Calculations on cubic KSrMg<sub>4</sub> (space group F-43m, #216) with SCAN (remark: doubtful) yield a near-Fermi-level density of states (DOS, window half-width ≈ 0.2 eV) of 0.731 states/eV per atom.
With SOGGA11, we obtain for monoclinic Y<sub>6</sub>Zn<sub>4</sub>AlGa (space group C2/m, #12) a formation energy per atom of -0.5 eV per atom.
Calculations on hexagonal Hg<sub>3</sub>S<sub>2</sub>Te (space group P6<sub>3</sub>mc, #186) with GGA-PBEsol (remark: without LO-TO splitting) yield a top zone-centre optical mode of 269 cm⁻¹.
Calculations on NaBO2 (space group C2/c) with PBEsol0 yield a calculated direct gap E<sub>g</sub>,dir of 7.495 eV.
Calculations on tetragonal Ba<sub>2</sub>HFCl<sub>2</sub> (space group P-4m2, #115) (on the lattice of Sr2HFCl2) with optPBE-vdW yield a lowest optical phonon frequency at Γ (imaginary shown as negative) of 85.09 cm⁻¹.
Calculations on WC-type molybdenum mononitride (space group P-6m2, #187) (+2.25% shear strain between [1-100] and [11-20]) with LDA yield a lowest optical phonon frequency at Γ (imaginary shown as negative) of 513.3 cm⁻¹.
Experiment gives AlP (F-43m) a refractive index of 3.03 (near the band-gap wavelength). Experiment gives AlP (zinc-blende, F-43m) an electronic permittivity of 7.5. Calculations on tetragonal aluminum phosphide (AlP) (space group P4<sub>2</sub>/mnm, #136) with r²SCAN yield a mean clamped-ion dielectric constant of 7.103, a direction-averaged n(0) of 2.665 and an optical birefringence (extraordinary minus ordinary) of -0.044.
Calculations on rhombohedral HgInSbSe (space group R3m, #160) with HSE yield a calculated bandgap energy of 0.0 eV.
With SevenNet-0+D3(BJ) (machine-learned potential), we obtain for Na2SrSnS4 (space group I-42m) a formation energy per atom of -1.3 eV per atom.
With GGA-PBEsol, we obtain for monoclinic Lu<sub>2</sub>TaNbSe<sub>8</sub> (space group C2, #5) a near-Fermi-level density of states (DOS, window half-width ≈ 0.4 eV) of 0.151 states/eV per atom.
With GGA-PBEsol, we obtain for orthorhombic CrCo<sub>5</sub> (space group Cmmm, #65) (remark: doubtful; without LO-TO splitting) a top zone-centre optical mode of 271 cm⁻¹.
Calculations on orthorhombic KCuS (space group Cmcm, #63) with r2SCAN+D3(BJ)-ATM yield a lowest optical phonon frequency at Γ (imaginary shown as negative) of 61.09 cm⁻¹, a mean clamped-ion dielectric constant of 3.649 and a direction-averaged n(0) of 1.910.